r2SCAN (VASP) predicts that substitutional Al on the Si site at the (5,3) triple Shockley stacking fault on the (0001) plane in hexagonal SiC in P6_3mc (4H structure, stacking in Zhdanov notation toward the Si-polar face, net charge -1, ΔE = E(site) − E(bulk h site on the polar fault's lower-energy side)) (remark: not checked against measurements; uncertain by about 0.01 eV from the potential step across the fault) has a segregation energy E_seg (negative if favorable) in locally cubic stacking, 0.9 Å from the fault center on the anion-face side of 0.134 eV, a relative energy of the site with local hexagonal stacking 1.6 Å from the fault midplane on the cation-face side of 0.067 eV, a segregation energy E_seg (negative if favorable) in locally cubic stacking, 3.5 Å from the fault center on the anion-face side of 0.205 eV, a site energy at 4.1 Å from the fault center toward the cation face (cubic stacking) of 0.078 eV and a segregation energy E_seg (negative if favorable) in locally cubic stacking, 13.5 Å from the fault center on the anion-face side of 0.259 eV.